Crystal & Space group & Method & ħω_p (intraband, unscreened) [eV] & Lowest bare plasma energy over all polarisations [eV] & Energy of the lowest-lying plasmon [eV] & Plasmonic quality factor −ε_1/ε_2 at 633 nm & Solar absorptance of an opaque sample [%] & VLT (10 nm film) [%] \\
\hline
Sc3TiRh4 & P4/mmm & DFT-r2SCAN & 3.92 & 3.60 & 10.85 & 0.18 & 44 & 39 \\